Computed values

crystal & symmetry & system & functional & remark & surface energy γ [J m-2] & lab value \\
\hline
ThPd2Si2 & I4/mmm & (102) surface & PBEsol & - & 1.7 & - \\
body-centered cubic Nb(321) surface & - & - & r2SCAN & - & 2.4 & Nb (Im-3m): mean surface energy = 2.1 J/m² (high temperature, near melting point) \\
SrLa$_4$Ti$_4$O$_{15}$(11$\bar{2}$0) surface & P$\bar{3}$c1, trigonal & - & r2SCAN & - & 1.2 & - \\
La$_4$Ti$_3$O$_{12}$(10$\bar{1}$7) surface & R$\bar{3}$, rhombohedral & - & r2SCAN & - & 1.1 & - \\
LiMgAlH$_6$(11$\bar{2}$1) surface & P321, trigonal & - & r2SCAN & may be polar & 0.7 & - \\
NaCl-type KI(100) surface & - & - & r2SCAN+rVV10 & - & 0.2 & KI (Fm-3m): surface energy = 0.139 J/m² ((001) face, extrapolated to 0 K, cleavage or contact angle) \\
alpha-MgH$_2$(110) surface & P4$_2$/mnm, tetragonal & - & r2SCAN & - & 0.6 & - \\
ScCuCd(0001) surface & P$\bar{6}$2m, hexagonal & - & PBEsol & - & 1.4 & - \\
WNiB$_2$(110) surface & P2$_1$/m, monoclinic & no spin & r2SCAN & - & 2.6 & - \\
zincblende BP(100) surface & - & - & r2SCAN & may be polar & 2.4 & - \\
YRh3C & Pm-3m & (111) surface & r2SCAN & - & 1.9 & - \\
MoNiB$_2$(102) surface & Pnma, orthorhombic & no spin & r2SCAN & - & 3.0 & - \\